DFT results

Within r²SCAN+rVV10, the (001) β-GeSe2 surface [P21/c] (terminated by 3 Se over 2 Se) is found to have a cleavage energy of 13.6 meV/Å² and a tensile surface stress averaged over directions of 0.0 N/m.
the (001) Ta5Se2 surface [I4/mmm] (terminated by Se over Ta) was studied in r²SCAN+rVV10, where its cleavage energy equals 34.2 meV/Å² and its tensile surface stress averaged over directions equals 0.2 N/m.
Within r²SCAN+rVV10, the (001) TiS3 surface [P21/m] (terminated by 2 S over Ti) is found to have a cleavage energy of 22.6 meV/Å² and a tensile surface stress averaged over directions of 0.0 N/m.
Within r²SCAN+rVV10, the (001) surface of CrPSe3S [C2/m] (ending in 2 Se over Se) is found to have a cleavage energy of 18.1 meV/Å² and a tensile surface stress averaged over directions of 0.1 N/m.
Within r²SCAN+rVV10, the (20-1) PtMn2S6 surface [C2/m] (terminated by 3 S over Mn2Pt) is found to have a cleavage energy of 20.7 meV/Å² and a tensile surface stress averaged over directions of 0.1 N/m.
Within r²SCAN+rVV10, the (001) surface of C4H6DyFO6 [C2/m] (ending in 2 H over O and 2 O) (remark: 4f levels left out) is found to have a cleavage energy of 41.1 meV/Å², a filled surface states above valence top of 0.14 eV and a tensile surface stress averaged over directions of 0.5 N/m.
Within r²SCAN+rVV10, the (001) PtSe2 surface [Pbca] (terminated by Se over Pt) is found to have a cleavage energy of 26.5 meV/Å² and a tensile surface stress averaged over directions of 0.2 N/m.
The (10-2) surface of C6H6CuN8O4 [P21/c] (ending in half a plane of H over half a plane of H and CH) was studied in r²SCAN+rVV10, where its cleavage energy equals 24.3 meV/Å² and its tensile surface stress averaged over directions equals 0.1 N/m.